Calculated properties

[RPBE] baddeleyite TiO2 (remark: doubtful: it includes the strain energy of another functional's geometry): energy of formation = -2.88 eV per atom [experimental value: TiO2 (phase not stated): formation enthalpy = -939.7 kJ/mol (298.15 K)]
[SCAN] In2Ga3PAs4 in R3m, no. 160 (remark: doubtful: it includes the strain energy of another functional's geometry): energy of formation = -0.34 eV per atom
[PET-OMAD-S (machine-learned potential)] MgInGe in F-43m: energy of formation = -0.01 eV per atom
[DFT-LDA] Al2InN3 in I4/mmm: energy of formation = -0.88 eV per atom
[vdW-DF-cx] InGaPSb in Cm, no. 8: energy of formation = -0.09 eV per atom
[AM05] RuNb3O8 in R-3, no. 148 (remark: doubtful: it includes the strain energy of another functional's geometry): energy of formation = -2.02 eV per atom
[revPBE] CuCoAl2 in P4/mmm, no. 123: energy of formation = -0.39 eV per atom
[PET-MAD-S 1.6 (machine-learned potential)] In2GaAlN4 in P3m1, no. 156: energy of formation = -0.54 eV per atom